First-principles data

Crystal & Space group & Case & Functional & Result \\
\hline
PtTe5 & P2/m & (100) surface, 5.1 Å film & vdW-DF3-opt2 & density of electronic states g(E) within roughly 0.2 eV on either side of the Fermi level 0.570 states/eV per atom \\
TaNbO4 & I41 & neutral oxygen vacancy (V_O) (site 4 of 4), supercell of 24 atoms & GGA-PBEsol & density of electronic states g(E) within roughly 0.4 eV on either side of the Fermi level 0.257 states/eV per atom \\
PdCo3SiGe3(010) & Cm & thickness t = 8.9 Å & HSE & calculated bandgap energy 0.00 eV \\
Ca2Pd3RhGe2P2 & C2 & - & MACE-MPA-0 (machine-learned potential) & transverse wave speed c_T in a polycrystalline solid 2.199 km/s; Θ_D (elastic) 281.6 K \\
BeZn2S3(010) & Imm2 & thickness t = 16.5 Å & r²SCAN & conduction band minimum below the vacuum level 2.92 eV \\
AgAl8(110) & I4/mmm & thickness t = 12.1 Å & GGA-PBEsol & E_vac − E_F 4.44 eV \\
Y2CoNiO6 & R-3 & neutral cobalt-on-yttrium antisite defect (Co_Y), 40 atoms per supercell, pure elements as reference & r²SCAN & formation energy E_f 7.92 eV \\
V4InC2Sb(11-20) & P-6m2 & thickness t = 6.1 Å & HSE & E_vac − E_F 4.13 eV \\
CdGaAsS(11-20) & R3m & thickness t = 4.0 Å & DFT-LDA & conduction band minimum below the vacuum level 3.58 eV \\
Cd4ZnS5 & Imm2 & (100) surface, 8.1 Å film & SG4 & conduction band minimum below the vacuum level 4.05 eV \\
Ga5Al7(100) & C2/m & thickness t = 13.1 Å & HSE & calculated bandgap energy 0.00 eV \\
V3SeS3 & Cm & - & MACE-MPA-0 (machine-learned potential) & volume 16.2 Å³/atom \\